r2SCAN predicts that the Mg-Ge pair (Mg_{Ga}–Ge_{Ga}) in wurtzite gallium nitride (space group P6₃mc) (net charge 0 e) (remark: such values missed their lab check, which had only other elements) has an initial-state Ga 2p core-level binding energy shift relative to the pristine crystal for an atom 4.8 Å from the defect center of -0.22 eV.